Computed values

crystal  system  method  remark  shortest distance from the molecule's H to the surface's Ti [Å]  height of the precursor's Ru above the undisturbed layer's top heavy atom [Å]  net Bader charge of the adsorbed molecule [e]
pristine (100) surface of TiN  (2,4-dimethylpentadienyl)(ethylcyclopentadienyl)ruthenium adsorbed on a full inhibitor layer of bis(dimethylamino)dimethylsilane (bound by SiMe2(NMe2)2 → SiC4H12N* + C2H6N*; 1.1 per nm²), less one molecule per cell,, 1.78 nm² cell  r2SCAN+rVV10  its electronic state is in doubt  2.52  1.6  -0.08